Computed values

We ran HSE06 on Sr₂CaH₆ in P-3m1, #164 and found that its calculated least direct gap is 3.81 eV.